DFT results

Formula & Case & Method & Remark & Result \\
\hline
substitutional F_O in the TiN(001)-electrode/a-HfO₂/TiN(001)-electrode stack & 8.5 Å from the electrode's outer plane at interface 1, in the amorphous HfO2, at a site bonded to 3 Hf, 8.6×10¹³ per cm² & HSE06 & one site in one model; not checked against measurements & defect formation energy at the electrode Fermi level, referenced to F₂ and O₂ molecules 0.64 eV \\
oxygen vacancy in TaN(001)/a-HfO₂/TaN(001) stack with 4.8 extra O atoms per nm² & 5.7 Å from the electrode's outer plane at interface 1, in the amorphous HfO2, at a site bonded to 3 Hf, 8.0×10¹³ per cm² & LAK & one site in one model; only metastable here; includes a wider rearrangement of the stack; not checked against measurements & formation energy with the electron reservoir at the electrode Fermi level and O₂ molecules as the atomic reservoir 6.49 eV; O scavenging energy, site to pre-existing electrode N vacancy (negative if favorable) 4.85 eV; relocation energy of oxygen from this site to the nearest interface (negative if favorable) 3.10 eV \\
Si substituting for Zr in a stack of orthorhombic Hf₀.₅Zr₀.₅O₂ sandwiched between TiN(111) electrodes & 2.1 Å from the electrode's outer plane at interface 1, at a site bonded to 6 O, 6.3×10¹³ per cm² & HSE06 & one site in one model; the defect moves or rebonds away from this site; includes another atom's leaving its site; includes a wider rearrangement of the stack; run without spin; a hybrid's energy for a metal is a doubtful reference; not checked against measurements & defect formation energy at the Fermi level of the electrode, relative to Si and hcp Zr 0.71 eV \\
O substituting for N in a stack of amorphous Al₂O₃ sandwiched between TiN(001) electrodes, with 5.2 nm⁻² of excess O & in the electrode's outer plane at interface 1, at a site bonded to 5 Ti, 8.6×10¹³ per cm² & HSE06 & one site in one model; not checked against measurements & defect formation energy at the electrode Fermi level, referenced to O₂ and N₂ molecules -2.36 eV \\
F_i in an Ru(0001)/a-HfO₂/Ru(0001) stack & 2.1 Å from the electrode's outer plane at interface 1, 10.5×10¹³ per cm² & r2SCAN & one site in one model; includes a wider rearrangement of the stack; not checked against measurements & formation energy with the electron reservoir at the electrode Fermi level and F₂ molecules as the atomic reservoir -4.66 eV \\
Si site occupied by Al in a stack of amorphous SiO₂ between two W(110) contacts with an extra 1.8 O per nm² & 3.0 Å from the electrode's outer plane at interface 1, in the amorphous SiO2, at a site bonded to 4 O, 8.8×10¹³ per cm² & r2SCAN & one site in one model; includes another atom's leaving its site; includes a wider rearrangement of the stack; not checked against measurements & formation energy at the electrode's Fermi level (against fcc Al and Si) -2.13 eV \\
Al incorporated in place of Hf in a stack of (010)-oriented monoclinic HfO₂ between (110)-oriented molybdenum electrodes with 5.6 additional O per nm² & 10.6 Å from the electrode's outer plane at interface 2, in the monoclinic HfO2, at a site bonded to 7 O, 9.4×10¹³ per cm² & HSE06 & one site in one model; a hybrid's energy for a metal is a doubtful reference; not checked against measurements & formation energy at the electrode's Fermi level, against fcc Al and hcp Hf 2.43 eV \\
O_i in an W(110)/a-HfO₂/W(110) stack & 1.2 Å from the electrode's outer plane at interface 1, 8.8×10¹³ per cm² & HSE06 & one site in one model; includes a wider rearrangement of the stack; not checked against measurements & formation energy with the electron reservoir at the electrode Fermi level and O₂ molecules as the atomic reservoir -4.37 eV \\
substitutional F_O in the TiN(001)-electrode/a-ZrO₂/TiN(001)-electrode stack & 2.0 Å from the electrode's outer plane at interface 1, at a site bonded to 1 Ti + 3 Zr, 8.6×10¹³ per cm² & HSE06 & one site in one model; includes another atom's leaving its site; includes a wider rearrangement of the stack; far spins add noise; not checked against measurements & defect formation energy at the electrode Fermi level, referenced to F₂ and O₂ molecules -0.67 eV \\
interstitial O in a stack of orthorhombic Hf0.5Zr0.5O2 between W(001) electrodes with 6.0 more O per nm² & 3.0 Å inside the electrode from interface 1, 7.5×10¹³ per cm² & PBEsol & one site in one model; includes a wider rearrangement of the stack; not checked against measurements & formation energy with the electron reservoir at the electrode Fermi level and O₂ molecules as the atomic reservoir -0.34 eV \\
interstitial O in a stack of amorphous SiO₂ sandwiched between Mo(110) electrodes, with an excess of 1.8 O per nm² & 1.4 Å from the electrode's outer plane at interface 2, 8.9×10¹³ per cm² & r2SCAN & one site in one model; includes a wider rearrangement of the stack; not checked against measurements & formation energy with the electron reservoir at the electrode Fermi level and O₂ molecules as the atomic reservoir -4.23 eV \\
La on Hf's site in a stack of monoclinic HfO2(001) between TaC(001) electrodes & 2.6 Å from the electrode's outer plane at interface 1, at a site bonded to 1 C + 5 O, 7.5×10¹³ per cm² & PBEsol & one site in one model; includes another atom's leaving its site; not checked against measurements & formation energy E_form at the metal electrode's Fermi level (chemical potentials from dhcp La and hcp Hf) -0.25 eV \\
H on O's site in a stack of amorphous Al2O3 between Mo(110) electrodes with 6.2 more O per nm² & 9.1 Å from the electrode's outer plane at interface 1, in the amorphous Al2O3, at a site bonded to 3 Al, 8.9×10¹³ per cm² & LAK & one site in one model; includes a wider rearrangement of the stack; a lone defect's would differ; not checked against measurements & defect formation energy at the electrode Fermi level, referenced to H₂ and O₂ molecules 6.24 eV \\
interstitial H in a stack of amorphous HfO2 and amorphous SiO2 between TiN(001) electrodes with 1.7 more O per nm² & 1.0 Å from the electrode's outer plane at interface 1 (with the amorphous HfO2), 8.6×10¹³ per cm² & HSE06 & one site in one model; not checked against measurements & formation energy with the electron reservoir at the electrode Fermi level and H₂ molecules as the atomic reservoir 0.32 eV \\
Ti_Hf in the Ti₃AlC(001)/m-HfO₂(001)/Ti₃AlC(001) stack & 3.0 Å from the electrode's outer plane at interface 1, at a site bonded to 6 O, 7.5×10¹³ per cm² & HSE06 & one site in one model; includes a false magnetism of the electrode; far spins add noise; a hybrid's energy for a metal is a doubtful reference; not checked against measurements & formation energy at the electrode's Fermi level (against hcp Ti and hcp Hf) 0.44 eV \\